ordered In₀.₂₅Al₀.₇₅As [P4̄3m], substitutional Hf on the Al site (Hf_Al), chemically ordered alloy | HSE06 (remark: a further charge may be stable; this method missed its lab check) | most positive thermodynamically stable charge state 1 e | lowest stable defect charge state 0.00 e
ordered Mg₀.₅Zn₀.₅O [Pmc2₁], Ni in an interstitial position (Niᵢ), chemically ordered alloy | HSE06 (remark: a lower state may be missing; a further charge may be stable; this method missed its lab check) | most positive thermodynamically stable charge state 2 e | lowest stable defect charge state 0.00 e
ordered Ga₀.₂₅Al₀.₇₅P [P4̄3m], Ta in an interstitial position (Taᵢ), chemically ordered alloy | r2SCAN with HSE06 band edges (remark: a lower state may be missing; a charge may not be stable) | most positive thermodynamically stable charge state 3 e | lowest stable defect charge state -1 e
zinc-blende InSb, substitutional Mn on the In site (Mn_In) | HSE06 (remark: a further charge may be stable; this method missed its lab check) | most positive thermodynamically stable charge state 0.00 e | lowest stable defect charge state -1 e